clean GaSb(110) slab, surface Ga atom (bonded to 3 Sb; 0.8 Å below the surface's top heavy atom; one of 6 alike)
functional: r²SCAN+rVV10
Ga-Sb bond length (min): 2.61 angstrom
length of the longest gallium–antimony bond: 2.63 angstrom